At the PBEsol on HSE06 geometries level, a Fe-for-Si substitution (Fe(Si)) in α-quartz silicon(IV) oxide (charge -2, spin 2, about C2 symmetry, nucleus: O with 1 Si at 1.56 Å and 1 Fe at 1.95 Å, 1.95 Å from the atom with the most spin, mean of 2 alike) shows an isotropic ¹⁷O hyperfine coupling a of -9.25 MHz, an axial ¹⁷O hyperfine coupling b (A∥ = a + 2b) of -1.50 MHz, a quadrupole coupling eQVzz/h of ¹⁷O of -2.43 MHz and a net spin on the atom (in its Voronoi cell) of 0.092 electrons.
At the PBEsol on HSE06 geometries level, a missing Hf atom (V(Hf)) in monoclinic hafnium(IV) oxide [P2₁/c, #14] (charge +1, spin 1/2, about C1 symmetry, nucleus: O with 3 Hf at 2.10 to 2.22 Å and 1 O at 2.19 Å, with the most spin) (remark: a lower, rearranged state exists; the state is in doubt) shows an isotropic ¹⁷O hyperfine coupling a of -19.5 MHz, an axial ¹⁷O hyperfine coupling b (A∥ = a + 2b) of -80.5 MHz, a quadrupole coupling eQVzz/h of ¹⁷O of -7.51 MHz and a net spin on the atom (in its Voronoi cell) of 0.522 electrons.